LaScPd2 [P4/mmm], (110) slab, 11.9 Å slab by DFT-r2SCAN → specific surface energy 0.9 J/m2
ordered Cd0.5Hg0.5O [R-3m], (11-20) slab, 3.5 Å slab by SOGGA → specific surface energy 0.4 J/m2
Ti8Nb [I4/mmm], (001) slab, 4.0 Å slab by DFT-HSE06 (remark: doubtful: it includes the strain energy of another functional's geometry) → specific surface energy 1.6 J/m2
MgCd2SSe2 [Imm2], (010) surface, 12.6 Å film by DFT-HSE06 → specific surface energy 0.3 J/m2